We ran WC on Sc6In2O (space group Fm-3m, no. 225) and found that its density of states within about 0.2 eV of the Fermi level is 1.080 states/eV per atom.

We ran HISS+SOC on Ru2PtIn (space group I4/mmm) and found that its density of states within about 0.2 eV of the Fermi level is 0.524 states/eV per atom and its mean Fermi velocity is 4.463 10⁵ m/s.

We ran LDA+SOC on BaRuAs (space group P4/nmm, no. 129) (under biaxial strain of +2% in the (001) plane, other dimensions fixed) and found that its density of states within about 0.2 eV of the Fermi level is 0.672 states/eV per atom.

We ran r²SCAN+rVV10 on ZrMoSe2Te2 (space group P2/m) and found that its density of states within about 0.2 eV of the Fermi level is 0.540 states/eV per atom, its spin polarisation near the Fermi level is 35.33 % and its largest spin moment on one atom is 1.276 μB.